DFT-r2SCAN gives Sc3Mg3PtSi2 [P-62m] a shear modulus of elasticity of 58.4 GPa, a Young's modulus of elasticity of 144 GPa, a Poisson ratio of 0.23, a D_calc of 4.48 g/cm3, a hydrostatic bulk modulus of 89.2 GPa and a Ranganathan–Ostoja-Starzewski anisotropy index of 0.41.